Simulation summary

BeHgSe4Si (#82) by MN15-L -> electron effective mass 0.21 electron masses
indium antimonide (#63) by PBEsol -> reflectance at 589 nm 77.92 %, refractive index at 589 nm 2.795, extinction coefficient at 589 nm 6.020, refractive index at 193 nm 0.527, extinction coefficient at 193 nm 2.179; vs expt.: InSb (zincblende, F-43m): refractive index 4 (infrared)
InBi (P-6m2), -1% uniaxial strain along [0001] by TM (remark: doubtful: it relaxed to a cell whose proportions differ from the given one's by over 8%) -> computed band gap 0.0 eV
C6H8Cl2N2Ni (#13) by LAK (remark: doubtful) -> hole mass (harmonic mean over directions) 2.717 m_e
sulfur (#12), pressurized to 2 GPa by r2SCAN+D3(BJ) -> computed band gap 0.5 eV; vs expt.: S (native sulfur, Fddd) at ambient pressure: band gap 2.6 eV (approximate)
YIn5AlN7 (yttrium indium aluminum nitride) (#160) by r2SCAN -> volume 12 Å³ per atom
Sc6Ru3Zn3BC2 (C2/m) by PBEsol -> volume 16 Å³ per atom
Co5SnAs2 (Immm) by HSE12s (remark: doubtful) -> volume 17 Å³ per atom
cubic magnesium germanide, (111)-plane biaxial strain: +2% by optB88-vdW -> energy relative to the unstrained cell 6.448 meV/atom, mean in-plane stress, positive in tension 2.317 GPa
RbYbS2 (P63/mmc) by MACE-MPA-0 (machine-learned potential) (remark: doubtful: it relaxed to a cell whose proportions differ from the given one's by over 8%; without LO-TO splitting) -> highest zone-center phonon 200 cm⁻¹
Co3AgCu4 intermetallic (#10) by WC -> computed band gap 0.0 eV
CsH5O8P2 (#2), (100)-plane biaxial strain: +3% by HSE06 -> computed band gap 7.6 eV
PuPd2Si2 (I4/mmm), +2.4% biaxial strain in the (110) plane, other dimensions held by HSE06 -> density of states within about 0.4 eV of the Fermi level 0.491 states/eV per atom
C3H6N8 (#2), (001)-plane biaxial strain: +1% by HSE06+D3(BJ) -> computed smallest direct gap 5.338 eV
Cu2Co3PtAl2 intermetallic (#47) by HISS -> computed band gap 0.0 eV
SnWO5 (tin tungsten oxide) (#5), uniaxially strained by +3% along [010], zero transverse strain by r2SCAN (remark: doubtful) -> energy relative to the unstrained cell 6.176 meV/atom
MnFe6Ni7 (P4/mmm) by r2SCAN (remark: doubtful: it includes the strain energy of another functional's geometry) -> formation energy -0.1 eV per atom
Zr2TiPd2Si3 (Cmc21) by MACE-MPA-0 (machine-learned potential) (remark: without LO-TO splitting) -> highest zone-center phonon 424 cm⁻¹
Li2UO4 (I4/mmm) by r2SCAN -> formation energy -2.7 eV per atom; vs expt.: Li2UO4 (Pnma): formation enthalpy -1968.2 kJ/mol (298.15 K, weighted average of two calorimetric cycles, solution calorimetry)
CaMgZnSi2 (calcium magnesium zinc silicide) (#119) by r2SCAN -> density 3.169 g/cm³, mean distance to the nearest neighbour 2.635 Å, lattice constant a 4.258 Å, lattice constant c 10.74 Å, mean distance from the Mg site to its 4 nearest neighbours 2.607 Å
Sc4AsTeSeS (P2/m), on the lattice of Sc4SbTeSeS by LDA -> density of states within about 0.2 eV of the Fermi level 0.541 states/eV per atom
Y2Ni2Zn intermetallic (#71) by vdW-DF2 -> density of states within about 0.2 eV of the Fermi level 0.708 states/eV per atom
K5PtCuO2 (potassium platinum copper oxide) (#123) by MACE-MPA-0 (machine-learned potential) -> formation energy -0.7 eV per atom
Hf2SnC MAX phase (P63/mmc) by r2SCAN -> volume 17 Å³ per atom